DFT results

Calculations on W (110) [Im-3m]/cubic MgS (100) with r2SCAN+rVV10 yield a shortest distance across of 2.68 Å and an interface dipole of 2.19 eV. With r2SCAN+rVV10, we obtain for trigonal ZrSe2 (0001)/trigonal SnSe2 (0001) a work of separation of 0.306 J/m², a shortest distance across of 3.76 Å and an interface dipole of -0.0374 eV. Calculations on the InxGa1−xAs (x = 0.8125)/In0.75Al0.25As0.125P0.875 heterojunction, pseudomorphic on In0.625Al0.375As(001) with HSE06+SOC yield an electron barrier from the first layer into the second of 0.694 eV, a hole barrier from the first layer into the second of 0.462 eV, a calculated first layer's gap of 0.412 eV and a calculated second layer's gap of 1.57 eV. Calculations on the In0.5Al0.0625Ga0.4375As/Al0.75Ga0.25As0.5Sb0.5 heterojunction, pseudomorphic on InP(001) with HSE06+SOC yield an electron barrier from the first layer into the second of 0.926 eV, a hole barrier from the first layer into the second of -0.111 eV, a calculated first layer's gap of 0.742 eV and a calculated second layer's gap of 1.56 eV.